ωB97M-V//ωB97X-D3(BJ) gives gaseous NbF2⁺ (triplet, cation of: niobium difluoride) (remark: the singlet is spin-contaminated, so the true gap is probably about twice this) an electronic energy of the singlet relative to the triplet of 0.35 eV.

r2SCAN predicts that an O atom (bonded to 3 In and 1 Ga; 3.80 Å from the defect) at an O vacancy (charge 0; the missing O was bonded to 3 In; nearest metals In at 1.7 Å, In at 2.0 Å, In at 2.1 Å, In at 3.7 Å and In at 3.7 Å) in amorphous In-Ga-O with In:Ga = 3:1 (remark: not checked against measurements; a learned potential made the glass; the structure isn't a minimum in HSE06; it may ionize in a larger cell; with the core hole its sign may differ) has an initial-state O 1s binding-energy shift (relative to its element's mean in the defect-free film) of 0.16 eV and an initial-state O 1s binding-energy shift (relative to the same atom without the defect) of 0.01 eV.

r2SCAN+rVV10//rev-vdW-DF2 gives the reaction Mo(acac)3(g) + 9 H2O(g) → Mo(s) + 15 CO(g) + 39/2 H2(g) (acac: acetylacetonate) (remark: this method missed its lab check, putting depositions too far uphill) an electronic reaction energy of 28.91 eV, a reaction free energy with each gas at 1 bar (200 °C) of 8.40 eV, a reaction free energy with each gas at 1 bar (300 °C) of 5.07 eV and a reaction free energy with each gas at 1 bar (400 °C) of 1.73 eV.

PBEsol gives interstitial N at the (114)[1-10] symmetric tilt grain boundary in C11b WSi2 (one solute atom per 0.82 nm²) (remark: not checked against measurements) a Rice-Wang change in the work of separation per solute atom (negative if embrittling) (solute at its most stable site on either fracture surface) of -1.64 eV.

PBEsol predicts that wurtzite GaN with B on 4.17% of the cation sites ((0001) film at -1% biaxial strain, one quasi-random Ga46B2N48 cell) (remark: not checked against measurements) has a static permittivity perpendicular to c (at fixed strain) of 9.90 and a static permittivity along c (at fixed strain) of 11.13.

scalar-relativistic r2SCAN predicts that the isolated neutral Sc–Xe diatomic system (Φ = V/VC, with VC the bare-nucleus Coulomb repulsion, lowest electronic state found) (remark: not checked against measurements) has a screening function (2 Å apart) of 0.000740, a screening function (2.2 Å apart) of 0.000413, a screening function (2.4 Å apart) of 0.000229, a screening function (2.6 Å apart) of 0.000130, a screening function (2.8 Å apart) of 7.76e-05 and a screening function (3 Å apart) of 4.86e-05.

HSE06 predicts that F on the O site (F(O)) in alpha-quartz SiO2 (P3221, #154) (net spin moment: 1 μB for charge 0, 0 μB for charge -1, metastable defect configuration for charge 0) (remark: one charge is never the lowest (negative U); it has rearranged away from the named sites) has a transition level above valence band (0/-1) of 4.65 eV and a transition level below conduction band (0/-1) of 3.17 eV.

PBE0-D3(BJ) predicts that the gas-phase reaction LuCl3 → LuCl2 + Cl (remark: not checked against measurements) has a bond dissociation enthalpy at 298 K of 497.0 kJ/mol and a reaction entropy at 298 K and 1 bar of 135 J/(mol K).

rev-vdW-DF2 with spin-orbit coupling predicts that a 3-layer stack of MoSe2 in AbA BcB CaC stacking (sites lettered from the bottom, anions in capitals, doped by two symmetric gates, carriers at 300 K, atoms held fixed, steps are vacuum above minus below, each extrapolated to the plane midway between the outermost atoms) (remark: the same calculation in r2SCAN+rVV10 missed its lab check) has an electrostatic potential step with 3×10¹³ holes per cm² of -48.6 mV, an electrostatic potential step with 1×10¹³ holes per cm² of -87.7 mV, an electrostatic potential step with 0.3×10¹³ holes per cm² of -102.4 mV, an electrostatic potential step with no carriers of -109.0 mV, an electrostatic potential step with 0.3×10¹³ electrons per cm² of -99.8 mV and an electrostatic potential step with 1×10¹³ electrons per cm² of -80.6 mV.

r2SCAN with semicore states predicts that an O atom (bonded to 1 In and 3 Ga at 1.85 to 2.58 Å) in amorphous In-Ga-O with In:Ga = 1:1 (quenched, defect-free, sample ID 2) (remark: such values missed their lab check; a learned potential made the glass) has a quadrupole coupling C_Q of ¹⁷O of -4.33 MHz.

HSE06 gives the Si–N complex (Si(Hf)–N(O)) in m-HfO2 (charge 0, spin 1/2, on the O site with 4 Hf at a mean 2.20 Å, about C1 symmetry, nucleus: O with 1 Si at 1.65 Å and 2 Hf at 2.07 to 2.16 Å, 2.65 Å from the atom with the most spin) (remark: this charge is never the stable one) a net p spin on the atom (in its PAW sphere) of 0.014 electrons.

r2SCAN molecular dynamics gives one impact of a neutral 12 eV H atom on bare silicon (100) with p(2×2) dimer buckling (incident along the normal, aimed at a point 0.1 Å from the middle of the widest gap between the top atoms, on a line that passes 2.00 Å from Si 1.4 Å below the top and 0.10 Å from Si 2.7 Å below the top, slab at 0 K) (remark: one trajectory, not a mean) a greatest depth of the H (below the host's highest atom, negative above it) of 1.86 Å, a closest approach of the projectile to any Si atom of 0.83 Å and a greatest recoil energy of any of the slab's Si atoms of 1.73 eV.